First-principles data

Within r2SCAN with HSE06 band edges, the Sb_{Pb} defect in tetragonal PTO (space group No. 99) (Δμ_i = 0 for all elements, relative to the elemental phases) (remark: not checked against measurements) is found to have an energy of defect formation with the Fermi level at the gap centre of 0.29 eV and a preferred defect charge q with the electron chemical potential at mid-gap of 1 e.
An In atom (with a share of the trapped electrons; neighbours O at 2.06, 2.12, 2.12 and 2.42 Å; nearest metal In at 3.03 Å; 1.76 Å from the defect) at an O vacancy (charge 0; the missing O was bonded to 3 In; nearest metals In at 1.8 Å, In at 2.0 Å, In at 2.0 Å, Ga at 3.2 Å and In at 3.6 Å) in a-InGaO (In:Ga = 1:1) was studied in LAK on r2SCAN geometries (remark: such values missed their lab check, which had only other elements; a learned potential made the glass), where its ¹¹⁵In NQCC (C_Q) equals 278 MHz and its η (EFG) equals 0.39.